First-principles data

* Zn₂PI [No. 33], (100) slab: r2SCAN+rVV10 surface energy 0.5 J/m2
* Cu2Ta2Re2O11Te2 [I4/mmm]: DFT-r2SCAN net moment 0.0 μB/atom